Simulation summary

ωB97X-D3(BJ) gives the gas-phase reaction of Al(N(CH3)2)3 with atomic fluorine to form Al(CH3NCH2)(N(CH3)2)2 and HF a Hirshfeld charge q(Al) in the first product of 0.59 e, a length of the newly formed F–H bond in the second product of 0.93 Å, a MBO(F–H) for the new bond in the second product of 0.97 and a charge on the fluorine centre in the second product by Hirshfeld partitioning of -0.22 e.